According to r²SCAN, BaCaAu2In2 in P-3m1 has an enthalpy of formation of -0.73 eV/atom.
At the r²SCAN level, TbMnB4 in Pbam shows an enthalpy of formation of -0.66 eV/atom.
At the r2SCAN+rVV10 level, CrTa2SeS5 in Cm shows an enthalpy of formation of -1.02 eV/atom.
At the r²SCAN level, Mg3Zn4Ga4 in Immm shows an enthalpy of formation of -0.08 eV/atom.
At the r²SCAN level, Sc2RuAg in Fm-3m shows an enthalpy of formation of -0.44 eV/atom.
At the r2SCAN+rVV10 level, Rb3Pr3ZrS8 in R-3m shows an enthalpy of formation of -2.04 eV/atom.
At the r²SCAN level, Mg9AgIn2 in P4/mmm shows an enthalpy of formation of -0.09 eV/atom.
At the r²SCAN level, Li3Pa3USe8 in R-3m shows an enthalpy of formation of -1.53 eV/atom.
According to r²SCAN, K2NaBiO4 in I-4 has an enthalpy of formation of -1.40 eV/atom.
At the r²SCAN level, La4AuGeO in Cmcm shows an enthalpy of formation of -1.41 eV/atom.
At the r²SCAN level, LaPtAl5 in P4/mmm shows an enthalpy of formation of -0.62 eV/atom.
According to r²SCAN, Nb2Co3Ge in P6_3/mmc has an enthalpy of formation of -0.24 eV/atom.